First-principles data

[PBEsol+U] rhombohedral Mg2MoInO6 [R3], +2% biaxial strain in the (0001) plane: calculated VBM–CBM gap = 0.0 eV
[r2SCAN] tetragonal Co4Ni3Ag [P-4m2]: magnetic moment = 1.2 μ_B/atom
[HSE06] cubic C12O12Ru4S4 [I-43m], at 1.5 GPa: calculated minimum vertical band gap = 3.632 eV
[HSE06] trigonal Sc3PBi2 [P-3m1] (remark: doubtful: it includes the strain energy of another functional's geometry): ΔE_f = -1.1 eV atom⁻¹
[mBEEF] T′-phase La2CuO4: calculated VBM–CBM gap = 0.0 eV
[rev-vdW-DF2] trigonal Sn3Si5C6Ge2 [P3m1], +0.8% biaxial strain in the (0001) plane: average DOS within approximately ±0.4 eV of the Fermi level = 0.142 states/eV per atom, strain energy E_s = 1.571 meV/atom, direction-averaged in-plane stress σ_ip (positive for tension) = 2.019 GPa
[r2SCAN] orthorhombic BaBF5 [Pmn21], +0.5% biaxial strain in the (001) plane: strain energy E_s = -0.044 meV/atom, direction-averaged in-plane stress σ_ip (positive for tension) = 0.472 GPa
[LDA] rhombohedral GaAl4N2Sb3 [R3m]: average DOS within approximately ±0.2 eV of the Fermi level = 0.179 states/eV per atom
[PET-OMat-S (machine-learned potential)] tetragonal GdMnSi [P4/nmm], +0.5% biaxial strain in the (100) plane: strain energy E_s = 0.352 meV/atom, direction-averaged in-plane stress σ_ip (positive for tension) = 0.581 GPa
[LDA] AgInSn [C2/m], +1% uniaxial strain along [001]: average DOS within approximately ±0.2 eV of the Fermi level = 0.461 states/eV per atom
[rev-vdW-DF2] ScTe3 [Cmcm]: ΔE_f = -0.7 eV atom⁻¹
[PBEsol] tetragonal URh2Si2 [I4/mmm]: magnetic moment = 0.0 μ_B/atom
[PET-OMat-S (machine-learned potential)] orthorhombic Al6AsSb5 [Pmm2] (remark: without LO-TO splitting): highest phonon wavenumber at q = 0 (without LO–TO splitting) = 337 cm⁻¹
[r2SCAN] rhombohedral NbSi6C3Ge4 [R3m]: ΔE_f = 0.3 eV atom⁻¹
[rVV10] monoclinic SnTiPt2Se8 [P2/m]: wavenumber of the lowest-lying optical phonon at the Brillouin zone centre (negative if imaginary) = -103.9 cm⁻¹
[PBEsol] cubic Li2ScRuO6 [Fm-3m]: mass per unit volume = 3.623 g cm⁻³, average nearest-neighbor distance = 2.051 Å, lattice constant a = 7.770 Å, mean distance d_avg of the 12 nearest atoms from the Li site = 2.749 Å
[r²SCAN+D3(BJ)] monoclinic Cu2ZrTe3 [P21/m]: ΔE_f = -0.6 eV atom⁻¹
[PET-OMat-S (machine-learned potential)] rhombohedral HgCdSTe [R3m], -2% biaxial strain in the (0001) plane (remark: without LO-TO splitting): highest phonon wavenumber at q = 0 (without LO–TO splitting) = 245 cm⁻¹
[r2SCAN] tetragonal TaW5Mo4 [P4/mmm], -1.5% biaxial strain in the (001) plane: strain energy E_s = 12.06 meV/atom, direction-averaged in-plane stress σ_ip (positive for tension) = -8.358 GPa
[LDA] monoclinic Sr2GeO2Se2 [C2/m] (remark: doubtful): m_e* = 0.22 m_e
[MACE-MPA-0 (machine-learned potential)] rhombohedral Zr2PbB [R-3m]: wavenumber of the lowest-lying optical phonon at the Brillouin zone centre (negative if imaginary) = 43.97 cm⁻¹
[PBEsol] tetragonal Pd9NiAg2 [P4/mmm], -3% biaxial strain in the (001) plane (remark: doubtful: the k-mesh, or the interpolation on it, may be too coarse): maximum local spin moment = 0.750 Bohr magnetons
[PET-OMAD-S (machine-learned potential)] pyrochlore La2Sn2O7: volume = 14 A^3/atom
[PBEsol+D3(BJ)] monoclinic Bi2InO4F [C2/m], +1.6% biaxial strain in the (001) plane, other dimensions held: calculated VBM–CBM gap = 2.0 eV